Task: estimate the DD-PBE0 on HSE06 geometries result for the complex formed by Nb at the Zr position and N at the O position (Nb_Zr–N_O) in monoclinic ZrO2 [#14] (charge -1, spin 1/2, on the O site with 4 Zr at a mean 2.21 Å, about C1 symmetry, nucleus: Nb with 6 O at 2.03 to 2.28 Å and 1 N at 2.04 Å, part of the defect and with the most spin) (remark: not checked against measurements).
Answer: quadrupole coupling eQVzz/h of ⁹³Nb 88.2 MHz